We ran PBE on a (0001)-oriented surface of CuSe in P-3m1 and found that its workfunction is 5.43 eV.
We ran VASP (PBEsol) on GaAs doped to 10^20 cm⁻³ with zinc, grown at 800 °C in 10^−4 bar of hydrogen with the anion chemical potential a fraction 0.7 of the way from the anion-poor to the anion-rich limit, and subsequently annealed at 600 °C and found that its log₁₀ of the valence-band hole concentration in cm⁻³ is 20.00, its acceptor level measured from the valence-band edge is 0.0212 eV, its log10 of the compensating charge density in cm⁻³ is 15.43 and its supersaturation of the dopant is -0.457 eV.
When a (001)-oriented surface of Sr3Pd2As2 in Immm is calculated with learned potential, on a structure that it relaxed and DFT didn't, the hydrogen adsorption energy predicted by a machine-learning interatomic potential on a structure optimised by the potential rather than by DFT is -0.45 eV, the oxygen adsorption energy predicted by a machine-learning interatomic potential on a structure optimised by the potential rather than by DFT is -0.56 eV and the CO adsorption energy from a machine learning potential (structure relaxed with that potential, not DFT) is -0.94 eV.
When CN/Ge2/H at an electron density of 1.5×10¹³ cm⁻² is calculated with Quantum ESPRESSO (PBE, charged gate), the bandgap Stark shift is 14 meV.
We ran r²SCAN+rVV10 on Mo2N in I4_1/amd and found that its density is 9.59 g/cm³, its energy relative to competing phases is 42 meV atom⁻¹, its cohesive energy (E_coh) is 5.97 eV atom⁻¹ and its DOS at the Fermi level is 0.66 per eV per atom. When it is measured, the density is 9.3 g/cm³ (β, tetragonal).
When Y2O2S in P6_3/mmc is calculated with r²SCAN, the magnetic moment per atom is 0.00 μ_B/atom.
We ran HSE06 on CuGaCl4 in C222_1 and found that its calculated energy gap is 3.71 eV.
When Cd(HF)(AsF6)2 in P2_1/c is calculated with PBE0, the calculated Eg^dir is 7.66 eV and the density is 3.53 g/cm³.
We ran r²SCAN+rVV10 on Rh3PbB2 in R-3m and found that its E_f is -0.28 eV atom⁻¹.
When a (10-10)-oriented surface of Pt2InSn in P-6m2 is calculated with PET-MAD, on a structure that it relaxed and DFT didn't, the E_ads(C) (MLIP relaxation and energy) is 3.92 eV, the CH3 adsorption energy from relaxation with a machine-learned potential is 0.41 eV and the adsorption energy difference E_ads(C) − E_ads(CH3) from MLIP relaxations is 3.51 eV.
When NiGe2 in Fm-3m is calculated with r²SCAN+rVV10, the E_f is -0.13 eV atom⁻¹.
We ran PBE on the (331) surface of Li2PtSn in F-43m and found that its γ_surf is 0.81 J m⁻².
When Pt6B2Bi in R-3m is calculated with r²SCAN, the magnetic moment per atom is 0.00 μ_B/atom.
When a (10-10)-oriented surface of Ni3Sn-type ZrNi3 (no spin) is calculated with r²SCAN, the workfunction is 3.86 eV.
We ran HSE06 on Ba2RhTaO6 in P4/mmm and found that its calculated Eg^dir is 2.02 eV.
When PbVO3Cl in Pnma is calculated with r²SCAN+rVV10, the density is 6.08 g/cm³, the energy relative to competing phases is -15 meV atom⁻¹ and the cohesive energy (E_coh) is 5.12 eV atom⁻¹.
We ran r²SCAN+U on Ba2CuMoO6 in I4/mmm and found that its calculated Eg^dir is 1.35 eV.
When RhPbP in P4/nmm is calculated with r²SCAN, the E_f is -0.32 eV atom⁻¹.
We ran VASP (RPBE) on Ir-covered Ru(0001) and found that its d-band centre position Ed is -2.23 eV, its lowest exchange energy Eex with the second layer is 0.25 eV, its offset of OH above the linear scaling relation is 0.05 eV, its overpotential for ORR is 0.921 V and its HER overpotential is 0.07 V.
We ran VASP (PBEsol) on Nb-doped WS2 (10^18 cm⁻³) grown at 900 °C with an anion share of 0 and found that its log₁₀ of the valence-band hole concentration in cm⁻³ is 17.55 and its supersaturation of the dopant is -0.898 eV.
We ran r²SCAN on K2ZrO3 in Cmcm and found that its density is 3.35 g/cm³, its energy relative to competing phases is 6 meV atom⁻¹ and its cohesive energy (E_coh) is 5.33 eV atom⁻¹. Measurements on K2ZrO3 (Pnma) find a density of 3.3 g/cm³ (single crystal, X-ray density, X-ray diffraction).
When MnI2 in P-3m1 is calculated with r²SCAN+rVV10, the energy cost of exfoliation per unit area (ΔE_exf) is 13.1 meV/Å².
We ran r²SCAN, averaged at 300 K on TlIF4 in P4/m and found that its average hole effective mass is 1.64 m0.
We ran PBE on a (10-14)-oriented surface of SrTaN2 in R-3m and found that its workfunction is 1.72 eV.
When WS2–MoS2 alloy (10% MoS2) doped with Nb to 10^20.55 cm⁻³, grown at 1100 °C, anion share 0.85 and a hydrogen partial pressure of 10^−2 bar, with a post-growth anneal at 500 °C is calculated with our DFT code (r²SCAN) (remark: hydrogen from H2 or its compound with the anion, whichever gives it the lower chemical potential; an upper limit), the log10 of the compensating charge density in cm⁻³ is 12.
When CsCo2P2 in I4/mmm (no spin) is calculated with PBE, the density is 5.17 g/cm³, the cohesive energy (E_coh) is 4.14 eV atom⁻¹ and the DOS at the Fermi level is 0.48 per eV per atom.
We ran PBE on a (001)-oriented surface of BaLu4Rh5 in P4/mmm and found that its workfunction is 1.97 eV.
We ran r²SCAN on BaAgAs in P6_3/mmc and found that its E_f is -0.95 eV atom⁻¹.
We ran our DFT code (PBEsol) on TiN: the TiN(001) surface with 3 O added, structure 68148b and found that its E − E_start is -1.00 eV.
We ran r²SCAN+rVV10, harmonic on Pb7PtI16 in P-1 (element: Pt) and found that its RMS displacement of Pt along one axis at 298 K (r2SCAN) is 0.172 Å.
When MoS2: monolayer MoS2 with 1 C and 1 H added, and 3 S removed, structure 6b48bc is calculated with our DFT code (PBEsol), the E − E_start is 0.38 eV.
When ZrSbH in P4/nmm is calculated with r²SCAN+rVV10, the magnetic moment per atom is 0.00 μ_B/atom.